## melt-quenched amorphous InGaZnO₄ (quench rate 270 K/ps), In atom (bonded to 5 O; 3.19 Å from the defect) at interstitial H (charge -1; as H on metal; nearest metals Zn at 1.6 Å, In at 1.8 Å, Ga at 2.5 Å, Zn at 3.0 Å and In at 3.2 Å)
r2SCAN meta-GGA results
remark: such values missed their lab check, which had only other elements; a learned potential made the glass; usually not the lowest form at this charge
quadrupole coupling C_Q of ¹¹⁵In: 270 MHz
field-gradient asymmetry η: 0.71

## amorphous SiO₂ film surface with an areal OH density of 4.1/nm², reaction [C7H17NO2Si]H* + Ru(EtCp)2 → [C7H17NO2Si]Ru(EtCp)* + EtCpH (Ru(EtCp)2 = bis(ethylcyclopentadienyl)ruthenium) at a full inhibitor layer of (3-aminopropyl)triethoxysilane (bound by APTES + H* → SiC7H18NO2* + C2H6O; 1.4 per nm²), 1.45 nm² cell, gas at 10 Pa
transition-state theory on optB88-vdW//r²SCAN+rVV10 results
remark: not checked against measurements; an unconfirmed saddle; one patch of a glass that a learned potential made; the separated products may be too high; the slab has a lower form; with estimated vibrations
log10 of the net rate per site in s⁻¹, ignoring competing reactions (150 °C): -24.2
log10 of the net rate per site in s⁻¹, ignoring competing reactions (250 °C): -19.3
log10 of the net rate per site in s⁻¹, ignoring competing reactions (350 °C): -16.0